Computed values

In experiments on Ba2LaCu3O7 (La-123 structure, Pmmm), a = 3.923, c = 11.782 Å (X-ray diffraction, on the paper's own axes). When orthorhombic La-123 (at 7.5 gigapascals) is calculated with r2SCAN meta-GGA, the lattice constant a is 3.824 Å, the lattice constant b is 3.871 Å, the lattice constant c is 11.47 Å, the density is 7.002 g/cm³, the mean distance to the nearest neighbour is 2.075 Å and the shortest distance from O to its first shell of neighbours is 1.835 Å.